Simulation summary

triclinic AgC2Li3O6 [P1, No. 1]
functional: GGA-PBE
remark: doubtful: it includes the strain energy of another functional's geometry
energy of mixing from Ag2CO3 and Li2CO3 in the P21/m structure: 15.45 meV/atom